Simulation summary

AgLa4O7 (C2/m) by DFT-r2SCAN => elastic constant C46 -21.7 GPa
NNiTe (P21/c) by r2SCAN+rVV10 => elastic constant C44 25.7 GPa, elastic constant C55 9.4 GPa, elastic constant C66 5.3 GPa, elastic constant C15 -4.3 GPa, elastic constant C25 -4.6 GPa, elastic constant C35 0.6 GPa
Nb3MoMn8 (P1) by DFT-r2SCAN => elastic constant C11 246 GPa, elastic constant C12 45.9 GPa, elastic constant C13 61.0 GPa, elastic constant C22 246 GPa, elastic constant C23 48.8 GPa, elastic constant C33 254 GPa
CuFeO12V4 (C2) by r2SCAN+U => elastic constant C11 117 GPa, elastic constant C12 50.2 GPa, elastic constant C13 51.0 GPa, elastic constant C22 93.3 GPa, elastic constant C23 47.2 GPa, elastic constant C33 109 GPa
CrFe2Ni (I4/mmm) by DFT-r2SCAN => elastic constant C11 233 GPa, elastic constant C12 167 GPa, elastic constant C13 95.5 GPa, elastic constant C33 236 GPa, elastic constant C44 119 GPa, elastic constant C66 174 GPa
AgBa2Ga3 (Fmmm) by DFT-r2SCAN => elastic constant C44 17.4 GPa, elastic constant C55 21.6 GPa, elastic constant C66 19.0 GPa
HfSc4Y (Amm2) by DFT-r2SCAN => elastic constant C44 28.7 GPa, elastic constant C55 37.6 GPa, elastic constant C66 34.0 GPa
FeIrNi4 (Cmmm) by DFT-r2SCAN => elastic constant C44 148 GPa, elastic constant C55 161 GPa, elastic constant C66 145 GPa
Sm2Si2O7 (samarium disilicate) (P-1) by DFT-r2SCAN => elastic constant C45 -1.7 GPa, elastic constant C46 -14.4 GPa, elastic constant C56 -3.3 GPa
parakeldyshite (Na2O7Si2Zr) (P-1) by DFT-r2SCAN => elastic constant C11 150 GPa, elastic constant C12 50.6 GPa, elastic constant C13 22.4 GPa, elastic constant C22 129 GPa, elastic constant C23 40.7 GPa, elastic constant C33 156 GPa
Al3Ca4Sn (Pmm2) by DFT-r2SCAN => elastic constant C44 18.5 GPa, elastic constant C55 27.9 GPa, elastic constant C66 35.0 GPa
Ag3Au4Pd (I4/mmm) by DFT-r2SCAN => elastic constant C11 158 GPa, elastic constant C12 121 GPa, elastic constant C13 126 GPa, elastic constant C33 161 GPa, elastic constant C44 44.8 GPa, elastic constant C66 38.3 GPa
Ca8CoO28Si8Zn3 (P-4) by r2SCAN+U => elastic constant C11 185 GPa, elastic constant C12 65.7 GPa, elastic constant C13 56.7 GPa, elastic constant C33 165 GPa, elastic constant C44 26.8 GPa, elastic constant C66 31.2 GPa
Al3MnSr (Pm-3m) by DFT-r2SCAN => elastic constant C11 181 GPa, elastic constant C12 -8.4 GPa, elastic constant C44 22.0 GPa
Fe3F8·2H2O (P-1) by r2SCAN+U => elastic constant C44 25.6 GPa, elastic constant C55 24.5 GPa, elastic constant C66 66.2 GPa, elastic constant C14 5.4 GPa, elastic constant C15 1.9 GPa, elastic constant C16 -8.7 GPa
defect chalcopyrite mercury gallium telluride by r2SCAN+rVV10 => elastic constant C16 0.0 GPa